DFT results

β-Si3N4(0001) with 6.0 Si-H/nm² and 6.0 NH/nm², reaction Si-H* + RuCp2 → Si-Ru(C5H5)* + CpH (RuCp2 = bis(cyclopentadienyl)ruthenium), 1.50 nm² periodic slab, gas held at 10 Pa
functional: transition-state theory on rev-vdW-DF2//r2SCAN+rVV10
remark: this method missed its lab check on sticking probabilities; a lower path may exist
Arrhenius activation energy of the reaction from the adsorbed state at 250 °C: 2.43 eV
log10 k_fwd (k_fwd in s⁻¹, adsorbed reactant) at 250 °C: -10.8
log10 of the rate constant of the reverse reaction in s⁻¹ at 250 °C: 8.6
log10 of the reactive sticking probability at 250 °C: -23.3

amorphous HfO2 with 6.7 OH per nm², reaction [C4H9S]* + HfCpCl3 → Cl* + [C4H9S]Hf(C5H5)Cl2 (HfCpCl3 = trichloro(cyclopentadienyl)hafnium) at a full inhibitor layer of butanethiol (bound by BuSH + OH* → C4H9S* + H2O; 3.3 per nm²), 1.19 nm² cell, gas at 10 Pa
functional: transition-state theory on rev-vdW-DF2//r2SCAN+rVV10
remark: not checked against measurements; from a constrained structure, not a true saddle; in the adsorbed product the ligand only bridges to the surface; one patch of a glass that a learned potential made; the constraint may raise the top; the products lie above the transition state; with estimated vibrations
common logarithm of the net per-site reaction rate in s⁻¹ at 150 °C, competition from other reactions ignored: -1.9
common logarithm of the net per-site reaction rate in s⁻¹ at 250 °C, competition from other reactions ignored: -1.9
common logarithm of the net per-site reaction rate in s⁻¹ at 350 °C, competition from other reactions ignored: -1.9

clean (111) surface of copper, reaction [C5HF6O2]* + HfCl4 → Cl* + [C5HF6O2]HfCl3* at a full inhibitor layer of hexafluoroacetylacetone (enol) (bound by Hhfac → C5HO2F6* + ½ H2; 2.7 per nm²), 1.48 nm² periodic slab, gas held at 10 Pa
functional: transition-state theory on r2SCAN+rVV10
remark: not checked against measurements; a higher saddle may lie on the way; from a constrained structure, not a true saddle; the top may be a constrained point on the way into the layer; with estimated vibrations
log10 of the prefactor of the reaction from the adsorbed state in s⁻¹ at 250 °C: 12.7
log10 k_fwd (k_fwd in s⁻¹, adsorbed reactant) at 250 °C: 7.1
log10 of the reactive sticking probability at 250 °C: -6.2

bare Ru(0001), bis(1-dimethylamino-2-propoxo)copper adsorbed, 1.57 nm² cell
functional: rev-vdW-DF2//r2SCAN+rVV10
remark: this method missed its lab check on desorption; the adsorbed molecule has a nearly broken bond
ΔE_ads for the molecularly adsorbed state (negative = stable): -4.08 eV

clean TiN(100) surface, reaction Mo(CO)6 → Mo(CO)5* + CO* at a full inhibitor layer of hexanethiol (bound by HexSH → C6H13S* + ½ H2; 5.6 per nm²), 1.78 nm² periodic slab, gas held at 10 Pa
functional: transition-state theory on rev-vdW-DF2//r2SCAN+rVV10
remark: not checked against measurements; from a constrained structure, not a true saddle; its electronic state is in doubt; the final products' energy is unknown; with estimated vibrations
common logarithm of the net per-site reaction rate in s⁻¹ at 150 °C, competition from other reactions ignored: -104.1
common logarithm of the net per-site reaction rate in s⁻¹ at 250 °C, competition from other reactions ignored: -84.6
common logarithm of the net per-site reaction rate in s⁻¹ at 350 °C, competition from other reactions ignored: -71.3

clean (110) surface of tungsten, reaction C8H20NSi* + H2 → SiMe2(nBu)(NMe2) + H* at a full inhibitor layer of butyl(dimethylamino)dimethylsilane (bound by SiMe2(nBu)(NMe2) → SiC8H20N* + ½ H2; 2.0 per nm²), in-plane cell area 1.48 nm²
functional: r2SCAN+rVV10
zero-point correction to the TS energy referenced to the separated reactants: 0.11 eV

(0001) surface of wurtzite CoO bearing 5.7 bridging OH groups per square nanometre, representing cobalt native oxide, reaction [C4H9O3P]H* + MoCl5 → [C4H9O3P]MoCl4* + HCl at a full inhibitor layer of butylphosphonic acid (bound by BuPO3H2 → PC4H10O3* + H*; 2.8 per nm²), in-plane cell area 1.40 nm²
functional: rev-vdW-DF2//r2SCAN+rVV10
remark: not checked against measurements; a chelated product may be lower; this method nearly closes the oxide's gap
reaction energy with the products still adsorbed, referenced to the separated reactants: -1.00 eV

clean (110) surface of molybdenum, reaction [C4H11O3Si]H* + MoCl5 → [C4H11O3Si]MoCl4* + HCl at a full inhibitor layer of butyltrihydroxysilane (bound by Si(nBu)(OH)3 → SiC4H11O3* + ½ H2; 5.2 per nm²), 1.54 nm² periodic slab, gas held at 10 Pa
functional: transition-state theory on r2SCAN+rVV10
remark: not checked against measurements; a product has no bond to the surface, and might desorb; an unconfirmed saddle; each molecule is taken to wait as the bound ion; the adsorbed precursor is ionized, so this holds only at about one per cell; the reference layer relaxed to a lower form; with estimated vibrations
common logarithm of the net per-site reaction rate in s⁻¹ at 250 °C, competition from other reactions ignored: -2.1
common logarithm of the net per-site reaction rate in s⁻¹ at 400 °C, competition from other reactions ignored: 0.0
common logarithm of the net per-site reaction rate in s⁻¹ at 550 °C, competition from other reactions ignored: -0.1

OH-terminated amorphous SiO2 (4.1 OH nm⁻²), reaction O-H* + Ni(dmap)2 → O-Ni(dmap)* + Hdmap (Ni(dmap)2 = bis(1-dimethylamino-2-propoxo)nickel), in-plane cell area 1.45 nm²
functional: r2SCAN+rVV10
remark: this method missed its lab check on barriers; a spin crossing wasn't calculated; a structure isn't fully relaxed; an unconfirmed saddle; its electronic state is in doubt; one patch of a glass that a learned potential made; the path was followed in a higher electronic state; the slab has a lower form
activation barrier from the adsorbed state: 0.46 eV
ΔE_TS (vs. separated reactants): -1.51 eV

bare Cu(111) versus hydroxylated wurtzite ZnO(0001), with 5.6 bridging OH per nm², initial uptake of tetrakis(ethylmethylamido)hafnium with no inhibitor, precursor pressure of 10 Pa
functional: transition-state theory on rev-vdW-DF2//r2SCAN+rVV10 (no better than guessing on published processes)
remark: this method missed its lab check on sticking probabilities; first steps on ideal surfaces, not a film's selectivity; this approach missed its lab check on selectivity; uptake on Cu(111) may be too high; uptake on ZnO may be too high
lg of the substrate-to-substrate uptake rate ratio, Cu(111) divided by ZnO, T = 150 °C: 0.0
lg of the substrate-to-substrate uptake rate ratio, Cu(111) divided by ZnO, T = 250 °C: -0.4
lg of the substrate-to-substrate uptake rate ratio, Cu(111) divided by ZnO, T = 350 °C: -1.5